{"compound": "tetragonal GaGe", "space_group": "I-4m2, tetragonal", "method": "r²SCAN+SOC", "remark": "doubtful: it includes the strain energy of another functional's geometry", "formation energy [eV per atom]": 0.2}
{"compound": "rhombohedral TiCoAl2", "space_group": "R-3m, rhombohedral", "method": "PET-OMat-S (machine-learned potential)", "formation energy [eV per atom]": -0.2}
{"compound": "rhombohedral Ge7S3Se4", "space_group": "R3m, rhombohedral", "system": "R3m-ordered, unlike-pair fraction 43%", "method": "PBEsol", "formation energy [eV per atom]": -0.3}
{"compound": "monoclinic Sn2Ge2C", "space_group": "Cm, monoclinic", "method": "PET-OMAD-S (machine-learned potential)", "formation energy [eV per atom]": 0.5}